r2SCAN run on cubic indium phosphide (F-43m), complex formed by a P-on-In antisite and a Mg atom occupying an In lattice site (P_{In}–Mg_{In}), charge +1, Cs symmetry, local vibrational mode: the 9th highest of 12 found about its light atoms, in a phonon gap (remark: further local modes may be missing) finished: angle of the mode eigenvector to a ⟨110⟩ axis at the defect's magnesium atom = 11 °